First-principles data

Compound & Symmetry & Theory & Remark & Result \\
\hline
HfMoN2 & P-3m1 & PBEsol & doubtful & near-Fermi-level density of states (DOS, window half-width ≈ 0.2 eV) 0.254 states/eV per atom \\
Al$_5$In$_2$P$_7$ & R3m & PBEsol & - & formation energy from the elements -0.45 eV atom⁻¹ \\